First-principles data

Within r2SCAN, an O atom (bonded to 1 In, 1 Ga and 1 Zn; to 1 In, 1 Ga and 2 Zn without the defect; 3.11 Å from the defect) at interstitial H (charge -1; as a hydroxyl; nearest metals Zn at 2.2 Å, Zn at 2.4 Å, In at 2.8 Å, Ga at 2.9 Å and Zn at 3.1 Å) in amorphous InGaZnO4 (remark: such values missed their lab check; a learned potential made the glass; metals trap two of the electrons, and in HSE06 such forms are almost never as stable as charge +1; includes a lasting rearrangement of the glass) is found to have an oxygen-17 quadrupolar coupling C_Q of 4.93 MHz and an electric-field-gradient (EFG) asymmetry η of 0.76.